[r²SCAN ΔSCF on r²SCAN+rVV10 geometries] bare bixbyite Y2O3(111), surface Y atom (bonded to 5 O, and to F of the adsorbate; 0.9 Å below the adsorbate-free surface's top heavy atom; one of 2 alike) beside reacted MoF6 (split into F5Mo (on O and Y) and F (on Y)), coverage 0.52 per nm² (remark: its lab check passed, but had no case like this; its calibration, in a metal, may not carry over; other products may be lower; less sure for a transition metal in a compound): Y 3d5/2 BE (vs. E_vac of the adsorbate-free surface, one-point calibration to experiment) = 161.12 eV